DFT results

Q: What does transition-state theory on r2SCAN+rVV10 (no better than guessing on published processes) give for the initial uptake of MoO2Cl2 after the inhibitor (dimethylamino)trimethylsilane (100 Pa; a layer with a one-molecule gap in each cell wherever it stays) on clean molybdenum (110) versus OH-terminated amorphous TiO2 (4.1 OH/nm²) (10 Pa precursor partial pressure) (remark: this method missed its lab check on sticking probabilities; first steps on ideal surfaces, not a film's selectivity; one patch of a glass that a learned potential made; this approach missed its lab check on selectivity; uptake on Mo(110) may be too high; uptake on TiO2 may be too low)?
A: The log10 of the Mo(110)/TiO2 uptake rate ratio at 250 °C is 2.5, the log10 of the Mo(110)/TiO2 uptake rate ratio at 400 °C is 3.2 and the log10 of the Mo(110)/TiO2 uptake rate ratio at 550 °C is 3.6.